Computed values

Q: What does r2SCAN give for Sc6AsP2S3 (C2/m, no. 12)?
A: The stiffness matrix element C11 is 216 GPa, the stiffness matrix element C12 is 39.0 GPa, the stiffness matrix element C13 is 41.3 GPa, the stiffness matrix element C22 is 189 GPa, the stiffness matrix element C23 is 73.5 GPa and the stiffness matrix element C33 is 183 GPa.

Task: estimate the r2SCAN result for ZnSnF4 (P1, no. 1).
Answer: stiffness matrix element C11 47.7 GPa, stiffness matrix element C12 21.0 GPa, stiffness matrix element C13 10.8 GPa, stiffness matrix element C22 63.1 GPa, stiffness matrix element C23 6.3 GPa and stiffness matrix element C33 48.6 GPa

Task: estimate the r2SCAN result for MnPt3Sb8 (R-3, no. 148).
Answer: stiffness matrix element C11 167 GPa, stiffness matrix element C12 53.7 GPa, stiffness matrix element C13 68.0 GPa, stiffness matrix element C33 156 GPa, stiffness matrix element C44 64.6 GPa and stiffness matrix element C14 15.1 GPa

Q: What does r2SCAN give for HfIr2Al3 (Pmc2_1, no. 26)?
A: The stiffness matrix element C11 is 237 GPa, the stiffness matrix element C12 is 114 GPa, the stiffness matrix element C13 is 115 GPa, the stiffness matrix element C22 is 324 GPa, the stiffness matrix element C23 is 152 GPa and the stiffness matrix element C33 is 333 GPa.

Q: What does r2SCAN give for SrPt2P (P6_222, no. 180)?
A: The stiffness matrix element C11 is 168 GPa, the stiffness matrix element C12 is 101 GPa, the stiffness matrix element C13 is 102 GPa, the stiffness matrix element C33 is 158 GPa and the stiffness matrix element C44 is 29.0 GPa.

Task: estimate the r2SCAN+rVV10 result for BaSr2CaTe4 (P2/m).
Answer: stiffness matrix element C44 30.7 GPa, stiffness matrix element C55 30.7 GPa, stiffness matrix element C66 22.7 GPa, stiffness matrix element C15 -10.6 GPa, stiffness matrix element C25 10.7 GPa and stiffness matrix element C35 0.0 GPa

Q: What does r2SCAN give for NdFe2Si2 (I4/mmm, no. 139)?
A: The stiffness matrix element C11 is 191 GPa, the stiffness matrix element C12 is 96.9 GPa, the stiffness matrix element C13 is 74.6 GPa, the stiffness matrix element C33 is 215 GPa, the stiffness matrix element C44 is 73.9 GPa and the stiffness matrix element C66 is 95.6 GPa.

Q: What does r2SCAN give for Ca2BiRhO6 (P2_1/c, no. 14)?
A: The stiffness matrix element C11 is 216 GPa, the stiffness matrix element C12 is 130 GPa, the stiffness matrix element C13 is 87.4 GPa, the stiffness matrix element C22 is 261 GPa, the stiffness matrix element C23 is 91.9 GPa and the stiffness matrix element C33 is 246 GPa.

Q: What does r2SCAN+rVV10 give for m-GaTe?
A: The stiffness matrix element C11 is 29.9 GPa, the stiffness matrix element C12 is 18.6 GPa, the stiffness matrix element C13 is 11.5 GPa, the stiffness matrix element C22 is 80.1 GPa, the stiffness matrix element C23 is 9.1 GPa and the stiffness matrix element C33 is 62.8 GPa.

Task: estimate the r2SCAN result for Sr2IrCuAl4 (Amm2, no. 38).
Answer: stiffness matrix element C44 28.2 GPa, stiffness matrix element C55 30.6 GPa and stiffness matrix element C66 66.5 GPa

Q: What does r2SCAN give for KHg(SCN)3 (P2_1/m, no. 11)?
A: The stiffness matrix element C46 is 1.1 GPa.

Q: What does r2SCAN give for Ca3Zn3Si (C2/m, no. 12)?
A: The stiffness matrix element C46 is 2.3 GPa.